DFT results

When the second intermediate in the aqueous cleavage of the Si-Si bond of Si(OH)3-SiH2CH3 (a cluster model of carbon-doped silicon) by F⁻ (3 further explicit waters, etchant at 1 mol/L, associative path; at this point: with the bond broken and a new group on the center) is calculated with ωB97M-V/SMD//B3LYP-D4, the charge of the central Si in Knizia's intrinsic atomic orbital scheme is 1.98 e, the leaving Si atom charge (IAO) is 0.04 e and the Wiberg bond order of the new Si–F bond is 0.61.